crystal  space group  case  method  remark  mean distance from Si to 4 Si neighbours (for the defect's Si) [Å]
4H-SiC  P6<sub>3</sub>mc  Cl-Si pair (ClC–SiC), 4H polytype, charge state +1, point group Cs  HSE06 at r²SCAN's lattice  the structure may be metastable in r2SCAN  2.145